First-principles data

At the r2SCAN ΔSCF level, an O atom (neighbours Ga at 1.88 Å (which has 5 O), Ga at 1.90 Å (5 O), Ga at 1.97 Å (4 O); 2.43 Å from the defect) at interstitial H (charge -1; as H on metal; nearest metals Ga at 1.6 Å, Ga at 1.7 Å, Ga at 2.7 Å, Ga at 3.1 Å and Ga at 3.1 Å) in amorphous ternary oxide containing indium and gallium in a mole ratio of 1 to 5 (remark: not checked against measurements; a learned potential made the glass; usually not the lowest form at this charge; without the cell's charged background, about 0.2 eV higher per unit of positive charge) shows an oxygen 1s core-level binding energy minus its mean value in the film without defects of -0.01 eV.